Computed values

At the DFT-LDA level, palladium on the beryllium site (PdBe) in orthorhombic beryllium silicon nitride in Pna21 (substitution level 1/8) (remark: doubtful: it includes the strain energy of another functional's geometry) shows a substitution energy of 6.92 eV.